DFT results

crystal, symmetry, system, functional, volume per atom [Å3/atom]
Si2GeSn, P3m1, -2% biaxial strain in the (10-10) plane, r2SCAN, 23.4